DFT results

F vacancy in LiCaTmF6 [P42nm] (site 4c at 0.2 0.2 0.51) was studied in DFT-HSE06 (remark: further charges may be stable; 4f levels left out), where its donor level (0/+) above Ev equals 7.67 eV, its donor level (0/+) below Ec equals 1.58 eV, its acceptor level (-/0) above Ev equals 8.43 eV and its acceptor level (-/0) below Ec equals 0.82 eV.